First-principles data

| Crystal | System | Functional | Remark | Formation energy at the most stable site (charge -1, as a hydroxyl beside two trapped electrons) [eV] |
|---|---|---|---|---|
| interstitial H in amorphous InGaZnO₄ (cooling rate of 270 × 10¹² K/s) | 168-atom supercell, sample 6, EF at the CBM, referenced to ½H₂ | DFT-r2SCAN | a learned potential made the glass; not checked against measurements; includes a lasting rearrangement of the glass | -0.11 |